First-principles data

r2SCAN gives Ca₅Au₄Ge in P4/mmm, No. 123 a ρλ figure of merit along the worst transport axis of 25.7 ×10⁻¹⁶ Ω m².
r2SCAN predicts that Hf₃Pt₁₂Ga in P4/mmm, No. 123 has a ρλ figure of merit along the worst transport axis of 40.4 ×10⁻¹⁶ Ω m².
r2SCAN predicts that Zr₄RhZn in I422, No. 97 has a ρλ figure of merit along the worst transport axis of 24.8 ×10⁻¹⁶ Ω m².
r2SCAN gives Hf₂NbCu in P4/mmm, No. 123 a ρλ figure of merit along the worst transport axis of 12.0 ×10⁻¹⁶ Ω m².
r2SCAN predicts that La₆Pt₂In in C2/m, No. 12 has a ρλ figure of merit along the worst transport axis of 26.7 ×10⁻¹⁶ Ω m².
r2SCAN+rVV10 predicts that BiSb7 in Pm has a ρλ figure of merit along the worst transport axis of 150 ×10⁻¹⁶ Ω m².
r2SCAN gives BaFe₃Ge₂ in P6₃/mmc, No. 194 a ρλ figure of merit along the worst transport axis of 90.6 ×10⁻¹⁶ Ω m².
r2SCAN predicts that BaAu₂Al in P6₃/mmc, No. 194 has a ρλ figure of merit along the worst transport axis of 59.1 ×10⁻¹⁶ Ω m².
r2SCAN gives Au8Zn2Si in Cm a ρλ figure of merit along the worst transport axis of 24.0 ×10⁻¹⁶ Ω m².
r2SCAN gives Y₃Mg₃IrZn₂ in P6̄2m, No. 189 a ρλ figure of merit along the worst transport axis of 19.2 ×10⁻¹⁶ Ω m².
r2SCAN predicts that Gd₂MgGe₂ in P4/mbm, No. 127 has a ρλ figure of merit along the worst transport axis of 87.2 ×10⁻¹⁶ Ω m².
r2SCAN predicts that ZrRhCu₂ in I4/mmm, No. 139 has a ρλ figure of merit along the worst transport axis of 22.2 ×10⁻¹⁶ Ω m².